Calculated properties

Q: What does r²SCAN0 give for Cs₄Ge(P₂Se₆)₂ (Pca2₁)?
A: The calculated smallest valence-to-conduction band separation at the same k-point is 3.33 eV.